Simulation summary

| formula | space group | functional | remark | E_onset (direct absorption, α = 1/μm) [eV] | computed onset energy in excess of the band gap E_g [eV] | E_onset (direct absorption, α = 10/μm) [eV] | direct optical absorption coefficient α at λ = 589 nm [per μm] | ideal solar cell efficiency for a 0.5 μm thick absorber with direct absorption only [%] |
|---|---|---|---|---|---|---|---|---|
| RbBe2ScCl8 | R-3 | r²SCAN+rVV10 shifted to the HSE06 gap | - | 4.45 | 0.04 | 5.24 | 0.00 | 0.0 |
| Li₂ZnGeF₆ | R3, no. 146 | r²SCAN shifted to the HSE06 gap | - | 5.48 | 0.21 | 5.95 | 0.00 | 0.0 |
| Sr₂ScAlS₅ | Cmc2₁, no. 36 | r²SCAN shifted to the HSE06 gap | - | 3.50 | 0.53 | 4.12 | 0.00 | 1.4 |
| Ho(CO₃)(OH) | P2₁2₁2₁, no. 19 | r²SCAN shifted to the HSE06 gap | 4f levels left out | 7.54 | 0.22 | 7.92 | 0.00 | 0.0 |
| CaBiVO₅ | P2₁/c, no. 14 | r²SCAN shifted to the HSE06 gap | - | 4.52 | 0.01 | 4.59 | 0.00 | 0.0 |
| Sr₂ZrO₂S₂ | I4/mmm, no. 139 | r²SCAN shifted to the HSE06 gap | - | 3.50 | 0.00 | 3.95 | 0.00 | 1.2 |
| wurtz-kesterite Ag₂ZnSiS₄ | - | r²SCAN shifted to the HSE06 gap | - | 3.15 | 0.20 | 4.21 | 0.00 | 3.0 |
| ZnAl₂Cl₈ | C2/m, no. 12 | r²SCAN+rVV10 shifted to the HSE06 gap | - | 6.04 | 0.22 | 6.33 | 0.00 | 0.0 |
| Er(SeO₃)F | P2₁/c, no. 14 | r²SCAN shifted to the HSE06 gap | 4f levels left out | 6.03 | 0.17 | 6.10 | 0.00 | 0.0 |
| Li₂FeScO₄ | Imma, no. 74 | r²SCAN+U shifted to the HSE06 gap | - | 3.72 | 0.65 | 4.39 | 0.00 | 1.0 |
| U₂V₂O₁₁ | P2₁/c, no. 14 | r²SCAN shifted to the HSE06 gap | - | 4.39 | 0.17 | 4.85 | 0.00 | 0.0 |
| Ba3Ga(BO3)3 | R-3 | r²SCAN shifted to the HSE06 gap | - | 6.45 | 0.56 | 6.71 | 0.00 | 0.0 |
| Rb₂Ho₂HfS₆ | C2/m, no. 12 | r²SCAN+rVV10 shifted to the HSE06 gap | 4f levels left out | 3.69 | 0.75 | 3.84 | 0.00 | 0.6 |
| IrHCl₄ | C2/c, no. 15 | r²SCAN+rVV10 shifted to the HSE06 gap | - | 3.61 | 0.13 | 3.84 | 0.00 | 0.8 |
| NaBiZn2F8 | Cmmm | r²SCAN shifted to the HSE06 gap | - | 6.17 | 0.33 | 6.19 | 0.00 | 0.0 |
| KMo₂O₂Cl₇ | C2/c, no. 15 | r²SCAN+U+rVV10 shifted to the HSE06 gap | - | 3.13 | 0.49 | 4.05 | 0.00 | 2.1 |
| Li₄RuH₆ | R3̄c, no. 167 | r²SCAN shifted to the HSE06 gap | - | 4.12 | 0.25 | 4.57 | 0.00 | 0.0 |
| MnZrTaO6 | P42nm | r²SCAN+U shifted to the HSE06 gap | - | 2.87 | 0.05 | 4.29 | 0.00 | 3.5 |
| Li3TaO4 | P2/c | r²SCAN shifted to the HSE06 gap | - | 6.35 | 0.12 | 6.60 | 0.00 | 0.0 |
| Tl₃Zn₂MnF₉ | P3̄m1, no. 164 | r²SCAN+U shifted to the HSE06 gap | - | 5.22 | 0.60 | 5.64 | 0.00 | 0.0 |
| MgMoO₄ | P2/c, no. 13 | r²SCAN shifted to the HSE06 gap | - | 3.95 | 0.23 | 4.06 | 0.00 | 0.0 |
| SrCaH2Cl2 | P4mm | r²SCAN shifted to the HSE06 gap | - | 5.04 | 0.04 | 6.02 | 0.00 | 0.0 |
| PbZrO3 | Amm2 | r²SCAN shifted to the HSE06 gap | - | 4.01 | 0.32 | 4.71 | 0.00 | 0.0 |
| CoFe3(PO4)4 | Pm | r²SCAN+U shifted to the HSE06 gap | - | 2.94 | 0.17 | 3.26 | 0.00 | 5.3 |
| C₂₈H₄₀B₂N₈Ni | P1̄, no. 2 | r²SCAN+rVV10 shifted to the HSE06 gap | - | 5.85 | 1.18 | 6.32 | 0.00 | 0.0 |
| Mg2CoV2O8 | Cmce | r²SCAN+U shifted to the HSE06 gap | - | 3.82 | 0.14 | 4.19 | 0.00 | 0.2 |
| Rb2TlCaCl5 | P4/mmm | r²SCAN+rVV10 shifted to the HSE06 gap | - | 4.54 | 0.01 | 5.16 | 0.00 | 0.0 |
| Mg2MnO4 | Cmmm | r²SCAN+U shifted to the HSE06 gap | - | 4.41 | 0.33 | 4.51 | 0.00 | 0.0 |
| Rb₄PaNp₃O₁₂ | C2/m, no. 12 | r²SCAN shifted to the HSE06 gap | - | 3.30 | 0.25 | 3.33 | 0.00 | 1.9 |
| C₆H₂₀N₂O₉Pt | P1̄, no. 2 | r²SCAN+rVV10 shifted to the HSE06 gap | - | 4.68 | 0.01 | 5.73 | 0.00 | 0.0 |
| C₁₄H₁₀CdN₁₂S₂ | C2/c, no. 15 | r²SCAN+rVV10 shifted to the HSE06 gap | - | 3.78 | 0.07 | 4.56 | 0.00 | 0.3 |
| cavoite (CaV₃O₇) | - | r²SCAN+U shifted to the HSE06 gap | - | 4.06 | 0.16 | 4.48 | 0.00 | 0.0 |